Within HSE06, the tetragonal CsAlTe₂ (1 0 0) surface in I4/mcm, #140 (9.0 Å thick layer) is found to have an electron affinity of 2.58 eV.
Within r2SCAN, the hexagonal tungsten dinitride (10-11) surface in P6₄22, #181 (11.9 Å thick layer) is found to have an electron affinity of 4.82 eV.
the monoclinic Pb₂HgS₃ (0 0 1) surface in C2/m, #12 (12.0 Å thick layer) was studied in LDA, where its electron affinity equals 3.99 eV.
Within TM, a sheet of VOBr2 in Immm (2 layers) is found to have an electron affinity of 6.12 eV.
the tetragonal rubidium perrhenate (0 0 1) surface in I4₁/a, #88 (9.7 Å thick layer) was studied in HSE06, where its electron affinity equals 2.69 eV.
Within r2SCAN, the orthorhombic Al₂BAs₃ (1 0 0) surface in Imm2, #44 (11.2 Å thick layer) is found to have an electron affinity of 4.27 eV.
Within LDA, the rhombohedral Li₄BaBi₂ (10-10) surface in R-3m, #166 (5.6 Å thick layer) (remark: doubtful: the cells may differ in a second way, such as a distortion that only some of them made, so their differences needn't come from the stated change) is found to have an electron affinity of 2.76 eV.
the rhombohedral Sr₂ScBiO₆ (11-20) surface in R-3, #148 (11.6 Å thick layer) was studied in HSEsol, where its electron affinity equals 4.10 eV.
Within EV93, the (11-20) surface of TlCrOsO6 in P312 (5.1 Å film) is found to have an electron affinity of 4.31 eV.
Within PBEsol, a (110) film of CdZnS2 (about 10 Å thick ({21-30} on the underlying hexagonal axes), with Se for the outermost S) is found to have an electron affinity of 4.23 eV.
The (001) surface of BiBO3 in P21/c (7.9 Å film) was studied in HSE06, where its electron affinity equals 1.93 eV.
Within r2SCAN+D3(BJ), a sheet of MgGa2Te4 in R-3m (2 layers) is found to have an electron affinity of 4.24 eV.